Simulation summary

Fm-3m GeTe(100) on Fm-3m CaS(100) was studied in r2SCAN+rVV10, where its work of separation equals 0.662 J/m², its shortest distance across equals 2.96 Å and its interface dipole equals 1.06 eV.
CdTe(111)B (F-43m) deposited on BaTe3(101) (P-421m), coincidence cell 3 was studied in r2SCAN+rVV10, where its work of separation equals 0.582 J/m², its shortest distance across equals 2.77 Å and its interface dipole equals 1.08 eV.
SrTiO3(110) (Pm-3m) deposited on GaSb(110) (F-43m), coincidence cell 2 was studied in r2SCAN+rVV10, where its work of separation equals 0.314 J/m², its shortest distance across equals 1.87 Å and its interface dipole equals 0.423 eV.
PtSb(10-10) (P63/mmc) deposited on Fe(110) (Im-3m) was studied in r2SCAN+rVV10, where its work of separation equals 2.65 J/m², its shortest distance across equals 2.51 Å and its contact potential equals -0.332 eV.
Fm-3m LaN(100) on P63mc GaN(11-20) was studied in r2SCAN+rVV10, where its work of separation equals 2.51 J/m², its shortest distance across equals 2.07 Å and its interface dipole equals -2.92 eV.
FePt(101) (P4/mmm) deposited on ZrO2(110) (P21/c) was studied in r2SCAN+rVV10 (remark: this method failed a lab check: work of separation), where its work of separation equals 1.67 J/m².
PtSn(10-11) (P63/mmc) deposited on V(100) (Im-3m) was studied in r2SCAN+rVV10, where its work of separation equals 3.94 J/m², its shortest distance across equals 2.59 Å and its contact potential equals 0.724 eV.
Within r2SCAN+rVV10, Ir(110) (Fm-3m) deposited on TiAl(110) (P4/mmm) is found to have a work of separation of 5.74 J/m², a shortest distance across of 2.36 Å and a contact potential of 0.843 eV.
Within r2SCAN+rVV10, a Ti(0001) coating on bixbyite-structured Sc2O3(110) (remark: this method failed a lab check: a work of adhesion's change between two substrates) is found to have a work of separation of 2.07 J/m², a work of adhesion (at most twice the metal's surface energy) of 2.07 J/m² and a contact angle of 97.9 degrees.
Within r2SCAN+rVV10, Y2SiO5(10-1) (C2/c) deposited on MgSe2(100) (Pa-3) is found to have a work of separation of 1.06 J/m², a shortest distance across of 2.02 Å and an interface dipole of -1.31 eV.
Within r2SCAN+rVV10, Co2FeAl(110) (Fm-3m) deposited on CuAu3(110) (Pm-3m) is found to have a work of separation of 3.24 J/m², a shortest distance across of 2.56 Å and a contact potential of -0.241 eV.
Within r2SCAN+rVV10, DyH2(111) (Fm-3m) deposited on Hf(0001) (P63/mmc) is found to have a work of separation of 2.21 J/m², a shortest distance across of 2.06 Å and a contact potential of -1.68 eV.
Within r2SCAN+rVV10, HfIr3(111) (Pm-3m) deposited on MoS2(0001) (R3m) (remark: this method failed a lab check: work of separation) is found to have a work of separation of 1.89 J/m².
Within r2SCAN+rVV10, Co2Si(100) (Pnma) deposited on Y3GaO6(110) (Cmc21) (remark: this method failed a lab check: work of separation) is found to have a work of separation of 1.88 J/m².
Sm2O2Te(101) (I4/mmm) deposited on InGaN2(010) (Pmc21) [wurtzite (10-10)] was studied in r2SCAN+rVV10, where its work of separation equals 1.29 J/m², its shortest distance across equals 2.17 Å and its interface dipole equals -1.67 eV.
Within r2SCAN+rVV10, Pt6Si5(001) (P21/m) deposited on TiC(100) (Fm-3m) is found to have a work of separation of 2.77 J/m², a shortest distance across of 1.90 Å and a contact potential of 0.573 eV.
Within r2SCAN+rVV10, Zr2Se(010) (Pnnm) deposited on ZrS2(0001) (P-3m1) (remark: this method failed a lab check: work of separation) is found to have a work of separation of 1.92 J/m².
Within r2SCAN+rVV10, Ta2C(0001) (P-3m1) deposited on AgGaSe2(103) (I-42d) (remark: this method failed a lab check: work of separation) is found to have a work of separation of 2.73 J/m².
Within r2SCAN+rVV10, Ta2C(0001) (P-3m1) deposited on Zr2N2S(0001) (P63/mmc) (remark: this method failed a lab check: work of separation) is found to have a work of separation of 3.64 J/m².
Within r2SCAN+rVV10, Ru(0001) on SrHfO3(001) (orthorhombic perovskite structure) (remark: this method failed a lab check: a work of adhesion's change between two substrates) is found to have a work of separation of 1.66 J/m², a work of adhesion (at most twice the metal's surface energy) of 1.66 J/m² and a contact angle of 119 degrees.
TaRuSb(110) (F-43m) deposited on BiSe2(100) (C2/m) was studied in r2SCAN+rVV10, where its work of separation equals 2.45 J/m², its shortest distance across equals 2.51 Å and its interface dipole equals -0.572 eV.
Within r2SCAN+rVV10, HoMg(110) (Pm-3m) deposited on TiW(110) (Fd-3m) [bcc (110)], coincidence cell 2 is found to have a work of separation of 2.85 J/m², a shortest distance across of 2.85 Å and a contact potential of -0.986 eV.
SrBi2Ta2O9(100) (Cmc21) deposited on Cu2ZnSnS4(001) (I-4), coincidence cell 3 was studied in r2SCAN+rVV10, where its work of separation equals 0.825 J/m², its shortest distance across equals 1.99 Å and its interface dipole equals -1.41 eV.
Within r2SCAN+rVV10, Pm-3m HoMg(100) on P-421m AgYTe2(100) (remark: this method failed a lab check: work of separation) is found to have a work of separation of 1.90 J/m².
Within r2SCAN+rVV10, ThCl4(001) (I41/amd) deposited on RbI(100) (Fm-3m) is found to have a work of separation of 0.259 J/m², a shortest distance across of 3.19 Å and an interface dipole of 0.303 eV.
Within r2SCAN+rVV10, Cu2O(111) (Pn-3m) deposited on CuInO2(01-12) (R-3m) is found to have a work of separation of 1.20 J/m², a shortest distance across of 1.93 Å and an interface dipole of 0.491 eV.
Ir(111) (Fm-3m) deposited on SrMg2Sb2(0001) (P-3m1) was studied in r2SCAN+rVV10 (remark: this method failed a lab check: work of separation), where its work of separation equals 2.19 J/m².
Within r2SCAN+rVV10, ThSe2(101) (Pnma) deposited on ZnTe(110) (F-43m) is found to have a work of separation of 0.457 J/m², a shortest distance across of 2.57 Å and an interface dipole of 0.226 eV.
Within r2SCAN+rVV10, LaMg2(100) (Fd-3m) deposited on TiN(100) (Fm-3m) is found to have a work of separation of 1.70 J/m², a shortest distance across of 2.12 Å and a contact potential of 0.797 eV.
Within r2SCAN+rVV10, Fd-3m LuIr2(111) on P6/mmm HfB2(10-11) is found to have a work of separation of 4.26 J/m², a shortest distance across of 2.11 Å and a contact potential of 1.11 eV.
Within r2SCAN+rVV10, Ta4AlC3(0001) (P63/mmc) deposited on Cr2O3(0001) (R-3c) (remark: this method failed a lab check: work of separation) is found to have a work of separation of 2.90 J/m².
Within r2SCAN+rVV10, BN(0001) (P63/mmc) deposited on MoS2(0001) (P63/mmc) is found to have a work of separation of 0.371 J/m², a shortest distance across of 3.22 Å and an interface dipole of -0.210 eV.